Relaxed structures from a DFT study of these cases:
- Fe on Ga's site with added H near the interface of Al2O3 on GaN(0001)
- Fe on Ga's site near the interface of Al2O3 on GaN(0001)

They can include metastable forms and reference structures, such as a clean host or a free molecule. Learned potentials proposed many of the starting structures, and made any amorphous part.

A periodic cell (Al52FeGa74H5N75O79, charge +1, net moment 5 μB), relaxed in r2SCAN:
286
Lattice="11.4785 0 0 -0.4415 11.47 0 -0.3313 -0.3754 23.6772" pbc="T T T"
N 7.86 5.503 0.042
N 0.793 10.091 0.042
N 8.738 2.462 0.108
N 2.522 4.013 0.077
N 10.951 4.793 0.127
N 6.538 0.177 0.227
N 0.334 1.692 0.189
N 4.745 6.27 0.171
N 6.963 8.558 0.153
N 3.903 9.368 0.192
N 1.68 7.069 0.259
N 10.044 7.837 0.299
N 9.154 10.893 0.287
Ga 5.159 1.489 0.662
Ga 2.157 2.201 0.69
Ga 7.352 3.742 0.667
Ga 4.31 4.472 0.744
Ga 2.544 10.632 0.739
Ga 8.297 0.738 0.843
Ga 10.471 3.014 0.761
Ga 1.223 5.248 0.799
Ga 9.572 6.009 0.802
Ga 6.553 6.754 0.768
Ga 3.479 7.577 0.817
Ga 0.34 8.363 0.837
Ga 5.669 9.833 0.819
Ga 10.965 11.342 0.793
Ga 8.682 9.088 0.884
N 5.187 1.448 2.657
N 2.111 2.211 2.665
N 10.499 2.98 2.716
N 7.395 3.734 2.672
N 4.306 4.495 2.711
N 1.226 5.273 2.749
N 6.528 6.792 2.732
N 2.54 10.629 2.712
N 10.953 11.382 2.742
N 8.286 0.698 2.773
N 9.61 6.023 2.76
N 3.432 7.566 2.761
N 0.352 8.339 2.784
N 8.723 9.094 2.813
N 5.649 9.86 2.759
Ga 3.434 0.95 3.325
Ga 0.353 1.711 3.344
Ga 5.64 3.221 3.322
Ga 6.506 0.192 3.358
Ga 8.724 2.49 3.362
Ga 2.55 3.982 3.351
Ga 10.94 4.754 3.378
Ga 7.835 5.502 3.352
Ga 4.762 6.275 3.351
Ga 1.672 7.049 3.394
Ga 10.054 7.808 3.388
Ga 6.952 8.572 3.398
Ga 3.872 9.362 3.359
Ga 0.796 10.126 3.392
Ga 9.174 10.892 3.386
N 6.516 0.184 5.312
N 3.427 0.952 5.289
N 0.348 1.708 5.306
N 8.739 2.472 5.323
N 5.643 3.229 5.287
N 2.54 3.99 5.315
N 10.941 4.752 5.337
N 7.845 5.518 5.308
N 4.756 6.292 5.31
N 6.965 8.588 5.345
N 3.869 9.356 5.316
N 9.179 10.884 5.34
N 1.653 7.055 5.372
N 10.067 7.813 5.366
N 0.786 10.124 5.363
Ga 5.191 1.455 5.937
Ga 7.404 3.737 5.945
Ga 4.316 4.5 5.92
Ga 6.529 6.795 5.945
Ga 3.441 7.57 5.945
Ga 0.342 8.347 5.931
Ga 2.57 10.648 5.941
Ga 11.374 -0.055 5.963
Ga 8.282 0.686 5.956
Ga 2.105 2.208 5.962
Ga 10.503 2.967 5.971
Ga 1.22 5.251 5.98
Ga 9.603 6.012 5.954
Ga 8.734 9.1 5.967
Ga 5.637 9.874 5.952
N -0.108 -0.051 7.92
N 8.288 0.663 7.911
N 5.186 1.457 7.886
N 2.097 2.191 7.928
N 10.509 2.958 7.935
N 7.41 3.727 7.897
N 4.314 4.508 7.868
N 9.585 5.981 7.906
N 6.545 6.81 7.893
N 3.436 7.569 7.897
N 8.755 9.09 7.92
N 5.632 9.88 7.901
N 2.59 10.654 7.89
N 1.215 5.225 7.953
N 0.332 8.239 8.026
Ga 8.732 2.444 8.543
Ga 5.636 3.233 8.506
Ga 2.582 3.958 8.544
Ga 4.782 6.29 8.491
Ga 6.961 8.615 8.519
Ga 3.876 9.355 8.545
Ga 6.509 0.201 8.556
Ga 3.451 0.96 8.583
Ga 0.341 1.704 8.631
Ga 10.899 4.738 8.591
Ga 7.82 5.501 8.562
Ga 1.751 6.956 8.585
Ga 9.933 7.72 8.592
Fe 0.851 10.292 8.58
Ga 9.18 10.879 8.584
H 0.338 8.574 9.006
N 5.629 3.248 10.43
N 4.78 6.315 10.411
N 6.986 8.662 10.448
N 6.484 0.246 10.502
N 3.399 0.917 10.532
N 8.739 2.444 10.479
N 2.601 3.966 10.502
N 7.811 5.526 10.522
N 10.065 7.743 10.536
N 3.855 9.367 10.475
N 0.799 9.997 10.539
N 9.215 10.879 10.522
N 0.344 1.628 10.621
N 10.874 4.737 10.559
N 1.698 7.017 10.56
Ga 1.224 5.199 11.018
Ga 7.39 3.71 11.055
Ga 4.378 4.551 11.076
Ga 6.509 6.864 11.08
Ga 3.495 7.582 11.095
Ga 8.766 9.107 11.103
Ga 5.633 9.922 11.071
Ga 8.275 0.665 11.183
Ga 5.146 1.517 11.176
Ga 2.124 2.203 11.206
Ga 10.47 2.919 11.154
Ga 2.547 10.601 11.205
Ga 9.529 6.005 11.292
Ga 0.335 8.213 11.3
Ga -0.52 11.264 11.298
H 8.313 0.589 12.714
O 1.106 5.021 12.843
O 6.584 7.392 12.837
O 4.774 1.939 12.946
O 7.314 3.357 12.872
O 4.78 4.781 12.912
O 3.882 7.511 12.891
O 9.08 8.953 12.922
O 5.322 10.008 12.879
O 1.834 2.442 13.035
O 10.394 2.999 13.083
O 9.035 6.127 13.138
O -0.242 10.69 13.077
O 2.548 10.823 13.077
O 0.228 7.835 13.169
Al 8.139 7.67 13.675
Al 5.604 3.306 13.75
Al 0.513 3.58 13.799
Al 5.294 8.397 13.816
Al 8.723 2.903 13.894
Al 4.039 6.069 13.919
Al 0.848 6.364 13.957
Al 4.151 10.914 13.951
Al 10.563 9.195 14.091
Al 1.131 11.127 14.305
Al 2.859 2.387 14.508
O 8.657 1.329 14.747
O -0.282 5.221 14.834
O 2.441 6.191 14.76
Al 9.346 5.736 14.925
O 6.965 8.63 14.854
O 5.546 0.478 15.012
O 4.125 3.593 14.989
O 4.248 9.433 14.976
O 5.085 6.868 15.063
O 9.651 7.629 15.1
O 3.066 0.721 15.191
O 0.423 0.773 15.174
O 6.659 2.98 15.223
O 8.975 4.02 15.186
O 0.703 9.609 15.224
O 9.439 10.251 15.215
O 1.378 3.129 15.349
Al 10.148 0.507 15.375
Al 7.033 1.178 15.596
O 7.532 5.951 15.647
Al 7.958 9.649 15.947
Al 6.503 7.326 16.131
Al 7.458 4.229 16.288
Al 4.512 0.845 16.503
Al 2.434 6.505 16.506
Al 0.635 1.985 16.636
Al -0.147 5.089 16.643
O 7.26 11.103 16.567
Al 4.337 3.965 16.721
Al 4.076 9.171 16.668
O 10.331 1.469 16.833
O 2.6 8.225 16.844
O 0.745 6.546 16.862
Al 0.972 9.076 16.886
O 9.734 5.833 16.957
Al 9.617 7.617 17.03
O 7.967 8.277 17.082
O 6.153 1.452 17.21
O 3.81 2.367 17.271
O 5.916 4.532 17.359
O 3.217 5.213 17.411
O 5.331 8.064 17.353
O 10.758 8.915 17.433
O 0.025 3.577 17.506
O 3.983 10.764 17.466
O 8.502 3.83 17.772
Al 9.549 2.463 18.029
Al 7.143 0.375 18.087
O 1.517 1.397 18.115
O 1.55 9.852 18.468
Al 9.056 5.368 18.699
O 8.494 1.193 18.763
Al 3.289 2.32 18.96
O 9.691 7.226 19
Al 5.069 7.684 19.067
Al 10.27 9.319 19.116
Al 1.533 -0.022 19.201
Al 5.886 4.643 19.19
O 5.906 10.802 19.26
O -0.631 11.033 19.306
Al 0.309 3.481 19.385
O 2.134 3.68 19.359
O 10.704 4.97 19.447
Al 2.923 5.326 19.375
O 4.643 6.017 19.416
O 1.664 6.647 19.448
O 3.744 8.819 19.43
O 8.68 10.13 19.363
Al 4.092 10.659 19.368
O 10.563 2.209 19.496
O 3.391 0.607 19.604
Al 9.863 0.512 19.684
O 4.802 3.276 19.663
O 7.527 5.214 19.704
Al 1.939 8.451 19.651
Al -0.203 6.675 19.822
O 6.496 8.1 19.942
Al 7.111 9.693 19.871
O 0.107 8.511 20.081
O 1.577 -0.281 21.138
O 6.727 2.09 21.341
O 0.529 3.63 21.313
O 3.038 5.147 21.303
O 3.976 10.626 21.331
O 9.324 0.637 21.417
Al 5.234 2.944 21.545
O 5.8 4.776 21.534
O 2.034 8.648 21.475
O 3.402 2.292 21.555
O 8.958 3.863 21.581
Al 7.597 5.136 21.644
O 10.781 6.324 21.562
O 7.239 9.763 21.642
Al 3.161 0.462 21.672
O 8.02 6.924 21.73
O 4.827 7.646 21.748
O 10.025 9.267 21.75
Al 0.472 9.593 21.765
Al 8.343 2.138 21.894
Al 2.23 3.65 21.86
Al 10.603 4.525 21.919
Al 6.629 8.073 21.888
Al 4.473 5.901 21.984
Al 3.66 9.006 22.01
Al 9.626 7.531 22.147
Al 8.762 10.483 22.143
H -0.021 1.294 22.844
H 6.243 -0.23 22.883
H 1.344 6.723 22.916
N 5.258 2.87 23.648
N 3.09 0.515 23.651

A periodic cell (Al52FeGa74H5N75O79, charge +1, net moment 5 μB), relaxed in r2SCAN:
286
Lattice="11.4785 0 0 -0.4415 11.47 0 -0.3313 -0.3754 23.6772" pbc="T T T"
N 7.857 5.499 0.037
N 0.793 10.09 0.042
N 8.737 2.461 0.108
N 2.522 4.006 0.079
N 10.95 4.788 0.121
N 6.534 0.174 0.235
N 0.335 1.689 0.193
N 4.744 6.266 0.171
N 6.958 8.556 0.152
N 3.901 9.367 0.194
N 1.682 7.064 0.255
N 10.042 7.834 0.293
N 9.152 10.892 0.285
Ga 5.155 1.486 0.67
Ga 2.157 2.196 0.698
Ga 7.351 3.74 0.667
Ga 4.309 4.469 0.746
Ga 2.542 10.629 0.744
Ga 8.296 0.736 0.843
Ga 10.471 3.012 0.761
Ga 1.22 5.243 0.794
Ga 9.571 6.004 0.796
Ga 6.553 6.751 0.766
Ga 3.479 7.574 0.816
Ga 0.339 8.358 0.829
Ga 5.666 9.829 0.824
Ga 10.963 11.339 0.793
Ga 8.68 9.086 0.877
N 5.178 1.443 2.67
N 2.111 2.202 2.678
N 10.5 2.974 2.717
N 7.393 3.729 2.672
N 4.304 4.491 2.712
N 1.225 5.263 2.74
N 9.609 6.013 2.749
N 6.528 6.787 2.729
N 2.536 10.623 2.723
N 10.95 11.376 2.743
N 8.283 0.696 2.773
N 3.436 7.565 2.76
N 0.35 8.331 2.771
N 8.719 9.092 2.803
N 5.644 9.856 2.768
Ga 3.429 0.938 3.341
Ga 0.349 1.703 3.348
Ga 5.639 3.219 3.324
Ga 4.763 6.271 3.349
Ga 6.506 0.189 3.358
Ga 8.724 2.488 3.361
Ga 2.546 3.979 3.353
Ga 10.939 4.751 3.379
Ga 7.837 5.498 3.351
Ga 1.671 7.041 3.383
Ga 10.05 7.8 3.375
Ga 6.954 8.565 3.395
Ga 3.868 9.356 3.367
Ga 0.786 10.111 3.392
Ga 9.169 10.885 3.383
N 6.516 0.183 5.312
N 3.417 0.924 5.331
N 0.345 1.698 5.312
N 8.74 2.471 5.323
N 5.641 3.223 5.289
N 2.539 3.981 5.318
N 10.942 4.749 5.337
N 7.845 5.514 5.307
N 4.759 6.287 5.308
N 1.664 7.037 5.337
N 10.051 7.801 5.329
N 6.965 8.583 5.341
N 3.861 9.358 5.346
N 9.171 10.878 5.335
N 0.769 10.101 5.363
Ga 5.194 1.451 5.939
Ga 7.406 3.737 5.945
Ga 4.315 4.497 5.919
Ga 6.531 6.791 5.944
Ga 3.431 7.552 5.941
Ga 5.649 9.872 5.942
Ga 2.525 10.615 5.918
Ga 11.364 -0.07 5.963
Ga 8.285 0.686 5.952
Ga 2.095 2.207 5.969
Ga 10.504 2.967 5.975
Ga 1.222 5.256 5.982
Ga 9.605 6.017 5.957
Ga 0.33 8.296 5.96
Ga 8.743 9.088 5.962
N 11.357 -0.057 7.92
N 8.285 0.68 7.908
N 5.203 1.469 7.887
N 2.092 2.21 7.934
N 10.521 2.959 7.939
N 7.423 3.742 7.897
N 4.316 4.506 7.866
N 9.602 6.01 7.91
N 6.545 6.812 7.892
N 3.432 7.56 7.893
N 0.328 8.264 7.916
N 8.779 9.09 7.917
N 5.681 9.885 7.891
N 1.218 5.262 7.956
N 2.615 10.653 7.988
Ga 8.743 2.458 8.543
Ga 5.654 3.252 8.506
Ga 2.571 3.994 8.545
Ga 4.781 6.282 8.49
Ga 7.006 8.604 8.516
Ga 3.992 9.283 8.531
Ga 6.52 0.212 8.561
Ga 3.473 1.047 8.592
Ga 0.345 1.687 8.638
Ga 10.906 4.751 8.582
Ga 7.843 5.523 8.561
Ga 1.685 7.048 8.584
Ga 10.041 7.759 8.59
Fe 0.568 10.03 8.595
Ga 9.156 10.888 8.579
H 2.326 10.474 8.962
N 5.635 3.256 10.43
N 4.786 6.322 10.409
N 6.994 8.669 10.445
N 6.492 0.253 10.503
N 3.405 0.928 10.535
N 8.745 2.453 10.48
N 2.605 3.977 10.503
N 7.818 5.535 10.521
N 10.073 7.753 10.539
N 3.86 9.376 10.463
N 0.811 10.016 10.549
N 9.222 10.888 10.521
N 0.35 1.639 10.626
N 10.879 4.747 10.555
N 1.703 7.03 10.558
Ga 1.227 5.214 11.011
Ga 7.397 3.721 11.056
Ga 4.382 4.559 11.076
Ga 6.516 6.87 11.078
Ga 3.495 7.585 11.091
Ga 8.778 9.111 11.099
Ga 5.645 9.928 11.072
Ga 8.285 0.674 11.185
Ga 5.159 1.526 11.18
Ga 2.126 2.219 11.211
Ga 10.476 2.934 11.152
Ga 2.554 10.614 11.239
Ga 9.537 6.019 11.287
Ga 0.342 8.225 11.265
Ga -0.511 11.283 11.305
H 8.316 0.597 12.716
O 1.109 5.032 12.838
O 6.587 7.401 12.834
O 4.789 1.938 12.946
O 7.318 3.365 12.873
O 4.78 4.785 12.913
O 3.885 7.52 12.886
O 9.081 8.965 12.921
O 5.324 10.014 12.876
O 1.839 2.454 13.041
O 10.398 3.008 13.082
O 9.037 6.135 13.136
O -0.237 10.707 13.083
O 2.557 10.831 13.092
O 0.231 7.851 13.159
Al 8.144 7.679 13.672
Al 5.607 3.312 13.751
Al 0.513 3.596 13.799
Al 5.298 8.401 13.815
Al 8.728 2.911 13.893
Al 4.039 6.077 13.916
Al 0.847 6.381 13.946
Al 4.164 10.92 13.956
Al 10.571 9.2 14.082
Al 1.132 11.137 14.318
Al 2.852 2.397 14.521
O 8.659 1.336 14.747
O -0.279 5.232 14.83
O 2.441 6.2 14.756
Al 9.348 5.743 14.921
O 6.968 8.637 14.852
O 5.549 0.486 15.017
O 4.126 3.596 14.99
O 4.255 9.439 14.976
O 5.088 6.874 15.059
O 9.652 7.634 15.098
O 3.064 0.731 15.197
O 0.424 0.782 15.183
O 6.66 2.987 15.225
O 8.978 4.028 15.185
O 0.707 9.616 15.227
O 9.444 10.257 15.213
Al 10.148 0.513 15.377
O 1.373 3.141 15.353
Al 7.036 1.186 15.6
O 7.532 5.956 15.649
Al 7.962 9.654 15.945
Al 6.505 7.332 16.13
Al 7.46 4.235 16.289
Al 4.514 0.851 16.507
Al 2.435 6.509 16.502
Al 0.631 1.994 16.641
Al -0.145 5.095 16.64
O 7.264 11.109 16.566
Al 4.338 3.97 16.722
Al 4.079 9.175 16.668
O 10.328 1.477 16.835
O 2.603 8.229 16.842
O 0.746 6.554 16.862
Al 0.973 9.076 16.887
O 9.736 5.837 16.957
Al 9.617 7.621 17.027
O 7.968 8.283 17.081
O 6.155 1.456 17.214
O 3.81 2.372 17.272
O 5.916 4.536 17.361
O 3.217 5.218 17.409
O 5.332 8.066 17.352
O 10.758 8.917 17.434
O 0.028 3.586 17.508
O 3.984 10.768 17.466
O 8.502 3.834 17.772
Al 9.543 2.466 18.034
Al 7.143 0.376 18.088
O 1.516 1.401 18.118
O 1.55 9.853 18.468
Al 9.056 5.372 18.699
O 8.492 1.195 18.767
Al 3.289 2.322 18.962
O 9.691 7.23 19.002
Al 5.069 7.685 19.066
Al 10.269 9.32 19.116
Al 1.533 -0.02 19.201
Al 5.885 4.644 19.192
O 5.905 10.803 19.26
O -0.631 11.035 19.305
Al 0.309 3.484 19.384
O 2.135 3.683 19.358
Al 2.922 5.328 19.375
O 4.641 6.018 19.417
O 1.664 6.649 19.449
O 3.743 8.821 19.429
O 8.68 10.131 19.364
Al 4.092 10.661 19.368
O 10.562 2.212 19.496
O 10.702 4.971 19.451
O 3.391 0.607 19.603
Al 9.864 0.514 19.685
O 4.802 3.275 19.664
O 7.527 5.215 19.704
Al 1.939 8.453 19.651
Al -0.203 6.677 19.822
O 6.494 8.1 19.942
Al 7.111 9.693 19.871
O 0.107 8.513 20.081
O 1.577 -0.28 21.139
O 6.725 2.087 21.343
O 0.53 3.629 21.311
O 3.036 5.145 21.305
O 3.975 10.626 21.333
O 9.325 0.638 21.417
Al 5.233 2.942 21.545
O 5.798 4.774 21.533
O 2.034 8.649 21.475
O 3.402 2.289 21.556
O 8.956 3.862 21.578
Al 7.595 5.135 21.644
O 10.781 6.324 21.562
O 7.237 9.763 21.642
Al 3.16 0.461 21.676
O 8.016 6.924 21.729
O 4.825 7.645 21.748
O 10.024 9.267 21.748
Al 0.471 9.594 21.765
Al 8.342 2.138 21.895
Al 2.23 3.647 21.861
Al 10.602 4.523 21.913
Al 6.626 8.073 21.887
Al 4.472 5.899 21.983
Al 3.659 9.006 22.012
Al 9.624 7.53 22.143
Al 8.761 10.484 22.141
H -0.016 1.292 22.849
H 6.236 -0.232 22.89
H 1.349 6.717 22.912
N 3.088 0.512 23.656
N 5.257 2.866 23.652

A periodic cell (Al52FeGa74H5N75O79, charge +1, net moment 5 μB), relaxed in r2SCAN:
286
Lattice="11.4785 0 0 -0.4415 11.47 0 -0.3313 -0.3754 23.6772" pbc="T T T"
N 7.86 5.499 0.038
N 0.793 10.09 0.042
N 8.74 2.46 0.113
N 2.524 4.005 0.078
N 10.951 4.786 0.124
N 6.54 0.175 0.231
N 0.334 1.687 0.197
N 4.748 6.265 0.166
N 1.682 7.063 0.25
N 6.963 8.555 0.151
N 3.904 9.367 0.187
N 10.043 7.834 0.296
N 9.155 10.892 0.29
Ga 5.159 1.487 0.664
Ga 2.157 2.196 0.697
Ga 7.352 3.74 0.667
Ga 4.311 4.469 0.744
Ga 2.545 10.628 0.738
Ga 8.299 0.735 0.849
Ga 10.474 3.01 0.767
Ga 1.223 5.243 0.793
Ga 9.573 6.004 0.797
Ga 6.554 6.751 0.765
Ga 3.482 7.573 0.808
Ga 0.342 8.357 0.829
Ga 5.669 9.83 0.817
Ga 10.966 11.337 0.799
Ga 8.682 9.085 0.883
N 5.184 1.445 2.659
N 2.107 2.202 2.677
N 10.504 2.971 2.727
N 7.395 3.731 2.672
N 4.305 4.49 2.71
N 1.227 5.262 2.739
N 6.53 6.787 2.728
N 3.438 7.561 2.748
N 2.541 10.622 2.711
N 8.287 0.694 2.782
N 9.611 6.015 2.751
N 0.356 8.33 2.771
N 8.723 9.093 2.812
N 5.65 9.857 2.757
N 10.953 11.373 2.754
Ga 3.433 0.94 3.33
Ga 5.639 3.218 3.324
Ga 4.763 6.271 3.347
Ga 6.502 0.187 3.356
Ga 0.352 1.699 3.358
Ga 8.723 2.49 3.362
Ga 2.548 3.978 3.352
Ga 10.942 4.752 3.379
Ga 7.839 5.5 3.353
Ga 1.678 7.039 3.38
Ga 10.057 7.801 3.378
Ga 6.953 8.567 3.394
Ga 3.874 9.353 3.355
Ga 0.801 10.107 3.392
Ga 9.173 10.885 3.392
N 6.511 0.181 5.309
N 3.423 0.939 5.295
N 0.341 1.678 5.347
N 8.737 2.474 5.324
N 5.642 3.225 5.289
N 2.537 3.978 5.316
N 10.943 4.748 5.338
N 7.848 5.517 5.309
N 4.759 6.286 5.305
N 1.671 7.032 5.333
N 10.061 7.805 5.335
N 6.965 8.585 5.341
N 3.874 9.347 5.311
N 0.792 10.095 5.362
N 9.182 10.881 5.366
Ga 8.271 0.695 5.943
Ga 5.184 1.453 5.94
Ga 7.401 3.743 5.947
Ga 4.314 4.498 5.918
Ga 6.528 6.791 5.941
Ga 3.437 7.56 5.941
Ga 5.638 9.868 5.947
Ga 2.572 10.629 5.944
Ga 10.952 11.362 5.93
Ga 2.11 2.201 5.969
Ga 10.498 2.97 5.974
Ga 1.225 5.253 5.981
Ga 9.607 6.021 5.96
Ga 0.347 8.293 5.963
Ga 8.739 9.077 5.961
N 8.244 0.702 7.898
N 5.161 1.465 7.889
N 2.097 2.205 7.933
N 10.498 2.982 7.936
N 7.409 3.749 7.899
N 4.313 4.514 7.864
N 9.599 6.033 7.913
N 6.538 6.811 7.888
N 3.429 7.571 7.894
N 0.349 8.267 7.92
N 8.758 9.086 7.914
N 5.647 9.884 7.898
N 2.594 10.637 7.894
N 11.35 -0.035 8.023
N 1.216 5.247 7.956
Ga 8.723 2.471 8.548
Ga 5.633 3.243 8.505
Ga 2.583 3.985 8.546
Ga 4.771 6.296 8.488
Ga 6.968 8.6 8.516
Ga 3.901 9.346 8.539
Ga 6.474 0.214 8.556
Ga 3.425 0.946 8.591
Ga 0.354 1.789 8.644
Ga 10.896 4.775 8.585
Ga 7.838 5.532 8.56
Ga 1.695 7.024 8.579
Ga 10.059 7.788 8.594
Fe 0.953 9.955 8.591
Ga 9.025 10.873 8.567
H -0.466 11.097 8.995
N 5.629 3.258 10.429
N 4.781 6.324 10.409
N 6.989 8.672 10.444
N 6.484 0.255 10.5
N 3.397 0.929 10.537
N 8.738 2.455 10.481
N 2.602 3.978 10.504
N 7.813 5.538 10.521
N 10.068 7.757 10.539
N 3.855 9.378 10.474
N 9.217 10.889 10.504
N 0.343 1.646 10.626
N 10.874 4.751 10.556
N 1.698 7.03 10.558
N 0.803 10.017 10.554
Ga 1.224 5.216 11.012
Ga 7.388 3.726 11.055
Ga 4.379 4.562 11.076
Ga 6.509 6.872 11.078
Ga 3.492 7.59 11.091
Ga 8.771 9.11 11.099
Ga 5.634 9.928 11.07
Ga 8.273 0.678 11.184
Ga 5.146 1.528 11.174
Ga 2.129 2.22 11.215
Ga 10.466 2.941 11.159
Ga 2.548 10.618 11.213
Ga 9.531 6.023 11.286
Ga 0.335 8.227 11.264
Ga -0.517 11.284 11.332
H 8.328 0.586 12.713
O 1.103 5.033 12.838
O 6.585 7.402 12.834
O 4.781 1.943 12.944
O 7.314 3.365 12.871
O 4.777 4.787 12.914
O 3.883 7.519 12.887
O 9.078 8.97 12.921
O 5.327 10.014 12.878
O 1.832 2.455 13.043
O 10.392 3.009 13.084
O 9.034 6.139 13.136
O -0.247 10.712 13.092
O 2.551 10.835 13.085
O 0.227 7.854 13.16
Al 8.14 7.682 13.671
Al 5.602 3.313 13.75
Al 0.508 3.599 13.801
Al 5.295 8.401 13.813
Al 8.72 2.911 13.896
Al 4.035 6.077 13.917
Al 0.844 6.383 13.946
Al 4.158 10.917 13.948
Al 10.567 9.197 14.089
Al 1.137 11.141 14.319
Al 2.848 2.401 14.522
O 8.655 1.333 14.744
O -0.283 5.234 14.829
O 2.436 6.201 14.757
Al 9.344 5.744 14.921
O 6.966 8.636 14.853
O 5.541 0.485 15.013
O 4.123 3.598 14.991
O 4.25 9.438 14.974
O 5.085 6.873 15.06
O 9.652 7.636 15.099
O 3.055 0.735 15.202
O 0.421 0.784 15.181
O 6.66 2.986 15.222
O 8.977 4.028 15.187
O 0.705 9.619 15.227
O 9.441 10.255 15.216
Al 10.145 0.512 15.376
O 1.368 3.144 15.356
Al 7.03 1.183 15.596
O 7.531 5.956 15.648
Al 7.959 9.653 15.947
Al 6.502 7.331 16.13
Al 7.459 4.234 16.29
Al 4.508 0.85 16.505
Al 2.43 6.508 16.504
Al 0.627 1.991 16.64
Al -0.15 5.09 16.639
O 7.258 11.108 16.565
Al 4.337 3.971 16.723
Al 4.075 9.174 16.666
O 10.324 1.471 16.836
O 2.598 8.229 16.843
O 0.743 6.544 16.869
Al 0.972 9.084 16.888
O 9.733 5.837 16.957
Al 9.617 7.621 17.029
O 7.967 8.281 17.082
O 6.151 1.456 17.211
O 3.808 2.373 17.273
O 5.916 4.535 17.362
O 3.218 5.22 17.41
O 5.33 8.067 17.352
O 10.759 8.918 17.435
O 0.015 3.58 17.508
O 3.981 10.767 17.465
O 8.501 3.833 17.773
Al 9.546 2.467 18.033
Al 7.142 0.379 18.087
O 1.511 1.401 18.118
O 1.55 9.856 18.47
Al 9.056 5.371 18.699
O 8.49 1.197 18.767
Al 3.29 2.324 18.964
O 9.691 7.229 19.002
Al 5.069 7.686 19.066
Al 10.268 9.32 19.117
Al 1.531 -0.018 19.203
Al 5.886 4.644 19.193
O 5.904 10.805 19.259
O -0.632 11.034 19.308
Al 0.308 3.482 19.385
O 2.134 3.684 19.355
Al 2.921 5.329 19.375
O 4.642 6.018 19.419
O 3.743 8.821 19.43
O 8.679 10.132 19.363
Al 4.09 10.661 19.366
O 10.561 2.21 19.499
O 10.702 4.97 19.451
O 1.664 6.65 19.451
O 3.39 0.609 19.602
Al 9.861 0.513 19.686
O 4.805 3.274 19.664
O 7.528 5.215 19.704
Al 1.938 8.453 19.651
Al -0.203 6.676 19.822
O 6.496 8.102 19.941
Al 7.11 9.696 19.872
O 0.107 8.512 20.082
O 1.576 -0.278 21.14
O 6.728 2.085 21.346
O 0.531 3.628 21.312
O 3.037 5.145 21.303
O 3.975 10.628 21.33
O 9.325 0.637 21.42
Al 5.235 2.942 21.545
O 5.801 4.773 21.531
O 2.034 8.651 21.474
O 3.403 2.29 21.554
O 8.957 3.86 21.581
Al 7.597 5.135 21.644
O 10.781 6.323 21.563
O 7.238 9.764 21.643
Al 3.16 0.462 21.674
O 8.019 6.923 21.728
O 4.828 7.645 21.746
O 10.024 9.267 21.75
Al 0.471 9.595 21.765
Al 8.344 2.137 21.899
Al 2.231 3.647 21.861
Al 10.603 4.522 21.915
Al 6.629 8.072 21.886
Al 4.475 5.899 21.979
Al 3.661 9.007 22.007
Al 9.625 7.53 22.145
Al 8.762 10.483 22.145
H 6.247 -0.228 22.887
H -0.021 1.287 22.853
H 1.346 6.715 22.907
N 5.259 2.867 23.649
N 3.09 0.514 23.654
